First-principles data

monoclinic ZrO$_{2}$ (P2$_{1}$/c), Sc$_{\mathrm{Zr}}$-V$_{\mathrm{O}}$ associate, charge 0, spin 1/2, on the O site with 3 Zr at a mean 2.09 Å, about C1 symmetry, nucleus: Zr with 6 O at 2.04 to 2.26 Å, with the most spin by DD-PBE0 on HSE06 geometries (remark: hardly checked against measurements for such a metal; much of the isotropic part may be the PAW potential's error; the isotropic part is numerically unsure by about 3 MHz; the orbital term is left out, and may be large; the isotropic part lacks core polarization) => isotropic ⁹¹Zr hyperfine coupling a -83.0 MHz